First-principles data

- rhombohedral Y$_{5}$Zr$_{3}$N$_{8}$ [R$\bar{3}$m], point defect V$_{\mathrm{Y}}$[0] (site 2 of 3), 32-atom simulation cell, with respect to the elemental phases: DFT (r2SCAN) formation energy 4.7 eV
- hexagonal Y$_{5}$NiPb$_{3}$ [P6$_{3}$/mcm], point defect Y$_{\mathrm{Pb}}$[0], 36-atom simulation cell, with respect to the elemental phases: DFT (r2SCAN) formation energy 2.7 eV